{"formula": "C2H6 adsorbed on the hydroxylated bixbyite In2O3 (111) surface (3.4 bridging OH nm⁻²)", "case": "coverage 0.56 per nm², intact", "xc": "r²SCAN+rVV10", "shortest adsorbate-surface H(ads)···In(surf) contact (non-bonded) [angstrom]": 2.71, "largest C-H bond length change, adsorbed minus free molecule [angstrom]": 0.005, "maximum change in C–C bond length upon adsorption [angstrom]": 0.000}